First-principles data

* Al3PtRhRu(010) slab in Amm2, orthorhombic, 8.3 Å film: mBEEF density of states within about 0.2 eV of the Fermi level 0.383 states/eV per atom